Formula, Space group, System, Method, Specific surface energy [J m⁻²]
chalcopyrite silver thiogallate(110) slab, -, 8.0 Å film, PET-OMat-S (machine-learned potential), 0.33
MoN2W(100) slab, Pnnm, 4.9 Å film, LDA, 2.26